Calculated properties

thermal Ir ALD on Ir(111) using (MeCp)Ir(CHD) followed by (CH₃)₃CNH₂ (doses: 10 Pa for 2 s then 100 Pa for 10 s, with 5 s purges, chd: 1,3-cyclohexadiene) was studied in a mean-field microkinetic model on RPBE//rev-vdW-DF2 (worse than guessing on published processes) (remark: this model missed its lab check; the model has no sink for the precursor's carbon, so any that stays limits growth; no growth of Ir; that may be false, as this functional puts deposition too far uphill), where its net Ir atom uptake per ALD cycle at 100 °C equals 0.00 atoms/nm² and its net Ir atom uptake per ALD cycle at 200 °C equals 0.00 atoms/nm².
Within a mean-field microkinetic model on RPBE//rev-vdW-DF2 (worse than guessing on published processes), thermal ALD of IrSi on Si-terminated IrSi(011) (axes b < a < c) from Ir(EtCp)(cod), then Si3H8 (doses: 10 Pa for 2 s then 100 Pa for 10 s, with 5 s purges, cod: 1,5-cyclooctadiene) (remark: this model missed its lab check; growth from the precursor alone may be false; the model has no sink for the precursor's carbon, so any that stays limits growth; no growth of IrSi; that may be false, as this functional puts deposition too far uphill) is found to have a net Ir atom uptake per ALD cycle at 100 °C of 0.00 atoms/nm², a net Si atom uptake per ALD cycle at 100 °C of 0.00 atoms/nm², a net Ir atom uptake per ALD cycle at 200 °C of 0.00 atoms/nm², a net Si atom uptake per ALD cycle at 200 °C of 0.00 atoms/nm², a net Ir atom uptake per ALD cycle at 400 °C of 0.00 atoms/nm² and a net Si atom uptake per ALD cycle at 400 °C of 0.00 atoms/nm².